* cubic Sc₃InO (Pm-3m, cubic): r²SCAN density 5.06 g/cm³, energy above competing phases -25 meV/atom, cohesive energy 5.08 eV/atom, states at Fermi level 0.65 per eV per atom
* orthorhombic RhGeAs (Pmn2₁, orthorhombic): r²SCAN volume 16.9 Å³/atom
* rock salt strontium oxide (Fm-3m, cubic): r²SCAN bulk modulus 94 GPa [experimental value: bulk modulus 87.3 GPa (298 K, adiabatic)]
* 4H polytype of SiC containing 10^17.65 Al dopant atoms/cm³ after 1400 °C growth in a 10^−1 bar hydrogen ambient with anion share 1 followed by annealing at 1400 °C: VASP (PBEsol with hybrid band edges) (remark: hydrogen from H2 or its compound with the anion, whichever gives it the lower chemical potential) log10 of the holes per cm³ 15.66, log10 of the compensating charge per cm³ 12.31, supersaturation -0.854 eV